Computed values

## monoclinic GaSc3O4 (P21/m)
r²SCAN results
E_f: -3.03 eV/atom

## tetragonal FeK3O2 (P41212)
HSE06 results
calculated smallest direct gap: 2.63 eV

## AlTiSe3 (P212121)
r2SCAN+U+rVV10 results
remark: the magnetic order is undecided
maximum local magnetic moment: 0.83 μ_B
volume magnetization μ0M: 0.00 T
energy advantage of parallel spin alignment over the best alternative arrangement: -2 meV per magnetic atom

## tetragonal WCuO3 (P4mm)
PET-MAD, harmonic, on a structure that the potential relaxed and DFT didn't results
minimum optical mode frequency at Γ from a machine-learning force field (MLFF, imaginary modes negative): -124 cm^-1
highest Γ-point phonon frequency without LO-TO splitting (machine-learning potential): 1045 cm^-1
minimum phonon frequency over cell-doubling q-points with a machine-learned interatomic potential (negative values denote imaginary frequencies): -124 cm^-1
wavenumber of the largest imaginary mode from a machine-learned force field (written as negative, 0 if absent): -124 cm^-1
maximum phonon frequency (machine-learning potential): 1052 cm^-1

## tetragonal AgRuV2 (I4/mmm)
r²SCAN results
E_f: 0.15 eV/atom

## trigonal Fe7Nb3Zr2(01-12) (P-3m1)
PBEsol results
surface energy per unit area: 2.77 J/m²

## orthorhombic V2MgO3 (Immm)
r2SCAN+U results
maximum local magnetic moment: 2.19 μ_B
volume magnetization μ0M: 0.00 T
energy advantage of parallel spin alignment over the best alternative arrangement: -273 meV per magnetic atom

## tetragonal Mn5V7C4 (P4/mmm), double counting: fixed, bands: pbesol, kelvin: 600
PBEsol+DMFT at 600 K with a fixed double counting results
proportion of states on the magnetic ions at the poorer edge of the DMFT band gap, defined as 0 if the gap is absent or set by a broad band: 0.00 %